Calculated properties

YCu2ScTe4 (P2/m) was studied in r2SCAN+rVV10, where its shear modulus equals 26 GPa and its Young's modulus equals 66 GPa.